First-principles data

[Cu(OH)4]²⁻ dissolved in water, square planar, doublet by ωB97M-V/SMD//B3LYP-D4 with no outer waters => IAO charge on Cu 1.35 e, mean q_IAO per OH ligand -0.84 e, partial charge on the most positive H atom from intrinsic atomic orbital analysis 0.354 e, spin population ρs(Cu) 0.69
amorphous SiO2 with 4.1 OH per nm², etch step (*O)SiF3 + HBr(g) → *OH + SiBrF3(g) (HBr breaking the last Si-O back bond; once the site has reacted with 2 HF), at the Si that starts bonded to F at 1.56, F at 1.57, F at 1.57 and O at 1.60 Å, whose 1.60 Å bond breaks, 1.45 nm² cell by RPBE//r²SCAN+rVV10 (remark: not checked against measurements; one patch of a glass that a learned potential made; one site of one small amorphous model; the surface is metastable, as it has a lower form) => binding energy of the reactant to the surface (negative if bound) 0.01 eV, reaction energy from separated reactants to separated products 0.13 eV, ΔE_rxn (separated reactants → separated products, best site found) 0.04 eV, ΔE_rxn from isolated reactants to adsorbed products (before desorption) 0.19 eV